First-principles data

- hydroxylated (101) face of α-cristobalite SiO$_2$ with 4.9 OH nm⁻² present as single silanols, band of the Mo-C stretch of C bonded to Mo and O (mixed with the skeletal bend at C bonded to Mo and O; the higher in wavenumber of 2 such; one mode per cell) at the reacting site after the step Mo(CO)6 → Mo(CO)5* + CO, A$_{cell}$ = 1.6 nm²: PBEsol (remark: not checked against measurements; the product may have lower forms) surface-normal component of the infrared intensity per cell 0.1 km/mol
- otherwise unpassivated Si(001)-2×1 surface, band of the bend of GeH bonded to Ge and two Si (2 modes per cell) at the reacting site before the step Cl* + H* → HCl(g) (at the two atoms of one dimer (Ge-Cl and Ge-H)), A$_{cell}$ = 2.4 nm²: PBEsol (remark: not checked against measurements; rough, from few k-points) integrated IR absorption intensity per cell, summed over both in-plane polarisations 840 km/mol